r2SCAN+rVV10 gives ZnRb₂GeCl₆ (R3̄, no. 148) a nearest-neighbour Zn–Cl distance of 2.45 Å, a nearest-neighbour Ge–Cl distance of 2.61 Å and a nearest-neighbour Rb–Cl distance of 3.43 Å.
DFT (r2SCAN) predicts that BiTi₄Sb (Cmmm, no. 65) has a nearest-neighbour Ti–Ti distance of 2.90 Å, a nearest-neighbour Ti–Bi distance of 2.92 Å and a nearest-neighbour Ti–Sb distance of 2.92 Å.
r2SCAN+rVV10 predicts that C13H12N4O (P21) has a nearest-neighbour C–H distance of 1.08 Å, a nearest-neighbour C–N distance of 1.29 Å, a nearest-neighbour C–O distance of 1.36 Å and a nearest-neighbour C–C distance of 1.39 Å.
r2SCAN+U+rVV10 gives ZnNi₂O₅ (Pmmn, no. 59) a nearest-neighbour O–O distance of 1.32 Å, a nearest-neighbour Zn–O distance of 1.92 Å and a nearest-neighbour Ni–O distance of 1.93 Å.